Calculated properties

Crystal  Symmetry  Theory  Refractive index n for 589 nm light polarised at 48° to the c axis  Refractive index n at 43° from [100] (λ = 589 nm)  Refractive index at 589 nm in a direction 31° from the b axis
TlPuH2Cl8  P-1  r²SCAN+rVV10 shifted to the HSE06 gap  2.00  2.15  2.22